Computed values

gaseous Ru(CO)(PMe3), name: carbonyl(trimethylphosphine)ruthenium by ωB97M-V//ωB97X-D3(BJ) -> r.m.s. radius of the attached electron's orbital in the geometry-optimised anion 2.1 angstrom
gaseous SiMe2F, name: fluorodimethylsilicon by ωB97M-V//ωB97X-D3(BJ) -> r.m.s. radius of the attached electron's orbital in the geometry-optimised anion 1.9 angstrom
gaseous HfF4(PH3), name: tetrafluoro(phosphine)hafnium by ωB97M-V//ωB97X-D3(BJ) -> r.m.s. radius of the attached electron's orbital in the geometry-optimised anion 2.2 angstrom
gaseous PbMe4, name: tetramethyllead by ωB97M-V//ωB97X-D3(BJ) (remark: the ion is at best metastable) -> r.m.s. radius of the attached electron's orbital in the geometry-optimised anion 2.6 angstrom